Formula; Space group; Theory; Calculated minimum direct band gap [eV]
SnSSe; P63mc; B3PW91; 2.017